We ran RPBE on rescaled r2SCAN geometries on an unsupported 0.22-nm-thick nanosheet with (110) faces, made of Al3Os2 (No. 139) (1-atom-thick layer) and found that its electronic density of states at the Fermi energy, N(E_F) is 0.729 states/(eV atom).